At the r2SCAN+rVV10 level, PbSe₂SnSrTe (Cm) (without spin polarization) shows a V/N of 31.2 A^3/atom.
According to r2SCAN+U, ordered lithium ferrite (LiFe₅O₈) has a formation enthalpy of -1.79 eV/atom.
At the DFT (r2SCAN) level, Al₄Ba (I4/mmm) shows a V/N of 23.6 A^3/atom.
According to DFT (r2SCAN), GaScSe₄Tl₂ (P2/m) has a V/N of 27.1 A^3/atom.
At the DFT (r2SCAN) level, B₆Ba₃Ca₃N₁₂Na₃Sc (R3m) shows a formation enthalpy of -1.19 eV/atom.
According to DFT (r2SCAN), ErZnAl (P63mc) has a K0 of 80 GPa.
At the DFT (r2SCAN) level, a (0001)-oriented surface of CPdTa₂ (P3̄m1) shows a workfunction of 3.95 eV.
At the hybrid DFT (HSE06) level, HgTiO3 (R-3) shows a calculated bandgap energy of 3.00 eV.
At the r2SCAN+rVV10 level, Ge3I4Br2 (P-3m1) shows a formation enthalpy of -0.38 eV/atom.
According to DFT (r2SCAN), Mg2Nb3N5 (C2/m) has a net spin moment of 0.00 Bohr magnetons per atom.
At the r2SCAN+U level, CuLiMn₃NiO₈ (P2₁3) shows a shear modulus of 70 GPa and a Young modulus of 182 GPa.
At the r2SCAN+rVV10 level, a (311̄)-oriented surface of CuGdHg₇S₈Se₈Zn₇ (Cm) shows a surface energy γ of 0.47 J m-2.
According to DFT (r2SCAN), Al₃NbO₁₂P₂ (P2/c) has a net spin moment of 0.00 Bohr magnetons per atom.
At the DFT (r2SCAN) level, the (201) surface of TiNb2Co2NiSi3 (P21/c) (no spin) shows a surface energy γ of 2.69 J m-2.
At the DFT (r2SCAN) level, strontium oxide (SrO) (R3̄m) shows a net spin moment of 0.00 Bohr magnetons per atom.
According to derived from HSE06, and from the study of self-trapping (r2SCAN, with the carrier's self-interaction removed), with any spin-orbit correction, karrooite (magnesium dititanate) (Cmcm) has a calculated bandgap with any SOC correction, minus the depth of the electron polaron level of 3.64 eV.
According to DFT (r2SCAN), a (0001)-oriented surface of Lu₂NaSe₃ (P6₃/mmc) (alternative slab cut) has a surface energy γ of 0.56 J m-2.
At the DFT (r2SCAN) level, Mo₄ScZr (F4̄3m) shows a V/N of 18.1 A^3/atom.
According to DFT (r2SCAN), C₅Mo₄Nb₂ (C2/m) has a ρ_calc of 8.15 g/cm^3, an energy above the convex hull of competing phases of 103 meV per atom, a cohesive energy of the solid of 6.91 eV/atom and an electronic DOS g(EF) of 0.46 per eV per atom.
According to DFT (r2SCAN), a (101̄0)-oriented surface of wurtzite magnesium selenide has an ionisation energy of 6.42 eV.
At the DFT (r2SCAN) level, B₄BiO₁₂Sc₃ (R3) shows a ρ_calc of 4.37 g/cm^3, an energy above the convex hull of competing phases of 0 meV per atom and a cohesive energy of the solid of 6.61 eV/atom.
According to hybrid DFT (HSE06), GeHg₂Te₄Zn (I4̄2m) has a calculated smallest direct band-gap energy Eg,dir of 1.65 eV and a calculated E_gap with SO coupling of 0.52 eV.
At the DFT (r2SCAN) level, Ge₂Ho₃Ni₆ (Im3̄m) shows a shear modulus of 72 GPa and a Young modulus of 181 GPa.
According to DFT (r2SCAN), Co₃Si (Cmmm) has a ρ_calc of 7.99 g/cm^3, an energy above the convex hull of competing phases of 23 meV per atom, a cohesive energy of the solid of 4.93 eV/atom and an electronic DOS g(EF) of 0.58 per eV per atom.